Simulation summary

Compound, Symmetry, Theory, Volume [Å³ per atom]
YSc3Ge4, "Cm, no. 8", PBEsol, 19.5